First-principles data

According to DFT-r2SCAN, LiRh2Zn3 (Cmmm) has a CIELAB lightness of 79, a CIELAB a* of -1, a b* coordinate in CIELAB colour space of 8 and a CIELAB chroma of 8.